Within DFT (r2SCAN), a Zn atom (bonded to 4 O; 3.45 Å from the defect) at an O vacancy holding two H (charge +2; as one H on metal and a hydroxyl; the missing O was bonded to 1 Ga and 3 Zn; nearest metals Zn at 1.9 Å, Zn at 2.0 Å, Zn at 2.3 Å, Ga at 3.1 Å and Zn at 3.4 Å) in amorphous In-Ga-Zn oxide (In:Ga:Zn = 2:1:3) (remark: not checked against measurements; a learned potential made the glass; without the cell's charged background, about 0.2 eV higher per unit of positive charge; with the core hole its sign may differ) is found to have an initial-state contribution to the Zn 1s binding energy shift from the average over Zn atoms in the defect-free film of 0.15 eV and an initial-state Zn 1s core-level binding energy shift relative to the same atom in the defect-free structure of -0.10 eV.
The reaction MoCl4* → MoCl3* + Cl* (further dissociation; following MoCl5 → MoCl4* + Cl*; the grafted Mo is bonded to four Ir of the surface) on clean Ir(111) (1.02 nm² supercell) was studied in RPBE//r2SCAN+rVV10 (remark: not checked against measurements), where its reaction energy (ΔE_rxn) equals 0.08 eV.
A W substitutional on Hf next to an O-site vacancy in monoclinic hafnia (P21/c) (charge -1, spin 3/2, on the O site with 3 Hf at a mean 2.08 Å, about C1 symmetry, nucleus: Hf with 6 O at 2.04 to 2.25 Å, 2.95 Å from the atom with the most spin) was studied in PBEsol on HSE06 geometries, where its integrated spin magnetization in the atom's Voronoi volume equals 0.079 electrons.
Within rev-vdW-DF2, a single P adatom on bare Ti-terminated TiN(111) (remark: not checked against measurements) is found to have an adatom adsorption energy E_ads (gas-phase atom as zero, negative if bound) of -5.867 eV.
atomic H adsorbed on Ni/Si-terminated NiSi(111) precovered with 1.9 dmap per nm² (1.54 nm² cell, dmap: 1-dimethylamino-2-propoxide) was studied in rev-vdW-DF2 (remark: the layer rearranges into a lower form than its reference), where its q_ads (Bader) equals -0.65 e, its change in surface work function after adsorption equals 0.00 eV and its highest harmonic vibrational frequency of the adsorbate equals 1969 cm⁻¹.
Within LAK on r2SCAN geometries, MgZnO2 (Pmc21) with Mo on 3.12% of the Mg sites (6.6×10²⁰ cm⁻³) (ordered alloy, periodic array of neutral dopants, at the undoped r2SCAN lattice, site symmetry 1, no spin-orbit coupling) (remark: the same calculation in HSE06 missed its lab check; another form is close in energy, and other methods may prefer it) is found to have a m*_opt along a (rigid-band model of the undoped host at the same electron density) of 0.432 m₀, an optical effective mass along b of the undoped host in the rigid-band approximation at the same electron concentration of 0.449 m₀ and a Drude effective mass in the c direction of the dopant-free host with the same number of electrons in rigid bands of 0.442 m₀.
cleavage of NiCl2* into NiCl* + Cl* on a δ-Ni2Si(100) slab (cell axes b < a < c) terminated by Ni and pre-covered by 5.7 I per nm² (supercell area of 1.05 nm²) was studied in rev-vdW-DF2 (remark: this method puts whole depositions too far uphill; it may split as it lands), where its reaction energy at infinite separation of the adsorbed species equals -0.21 eV.
Within r2SCAN+rVV10, the reaction In* + 3 F* + 2 NMe3(g) → In vacancy + InF3(NMe3)2(g) at a top In atom (originally bonded to 3 O and 3 F) on fluorinated bixbyite In2O3(111), F areal density 3.4 × 10¹⁴ cm⁻² (1.78 nm² supercell) (remark: not checked against measurements) is found to have an energy change of the overall reaction per etched atom of 3.42 eV.